1. Pb6HgZnSe8 (space group P2/m), -1.2% biaxial strain in the (001) plane: GGA-PBE longest Hg–X distance (X = first-shell neighbor) 2.547 Å, lattice strain Δd/d0 of the (001) planes 0.735 %
2. Hg₂MgSTe₂ (space group Imm2), uniaxially strained by +2% along [100]: GGA-PBEsol longest Hg–X distance (X = first-shell neighbor) 2.814 Å, strain averaged over the two transverse directions -0.848 %
3. Pb₂Hg₂SeTe₃ (space group Cm), uniaxially strained by +1.2% along [010]: GGA-PBE longest Hg–X distance (X = first-shell neighbor) 2.928 Å, strain averaged over the two transverse directions -0.377 %
4. HgZnS2 (space group Cm), +0.8% biaxial strain in the (001) plane: r²SCAN longest Hg–X distance (X = first-shell neighbor) 2.581 Å, lattice strain Δd/d0 of the (001) planes -0.943 %